NbZr₂HfO₈ (R3̄m, rhombohedral), at 5 GPa
functional: GGA-PBEsol
remark: doubtful
average DOS within approximately ±0.4 eV of the Fermi level: 0.315 states/eV per atom

FeMn₂Te₃ (R3̄c, rhombohedral), +3% biaxial strain in the (0001) plane
functional: GGA-PBE
average DOS within approximately ±0.4 eV of the Fermi level: 0.898 states/eV per atom
spin polarization near EF: -35.04 %
largest atomic spin magnetic moment: 3.718 μB